crystal	symmetry	system	method	remark	work function [eV]
MgPd3P	-	(010) film, about 8 Å thick (on the ordered crystal's own axes)	OFR2	-	4.43
Co4Ni	Immm	(001) slab, 6.1 Å film	GAM	-	4.22
TiNiAl2	P4/mmm	(110) slab, 4.0 Å film	MS1	-	4.26
VMn3Te8	-	neutral V-on-Te antisite (next to 3 Mn) in a sheet, 36-atom cell	HISS	doubtful: this k-mesh is coarse for a metal	5.43
Ta5Pt	C2/m	(100) slab, 19.3 Å film	SG4	-	4.08
AuCuSn3	P-1	(100) slab, 7.7 Å film	PBEsol	-	4.16
Mg3Ga	Pm-3m	(111) slab, 10.0 Å film	LDA	-	4.01
KPtF6	-	(11-20)-oriented film, about 7 Å thick, with Cl for the outermost F	TASK	-	7.36
Ta2Mo2C3	C2/m	(001) slab, 15.6 Å film	PBEsol	-	3.95
Hf3TaNb2C6	C2/m	(010) slab, 14.4 Å film	r2SCAN	-	3.55
Ti4MoC4	I4/m	(100) slab, 10.1 Å film	PBEsol	-	3.87
Ba3Sr2In4	P-3m1	(10-11) slab, 4.6 Å film	HSE06	-	2.67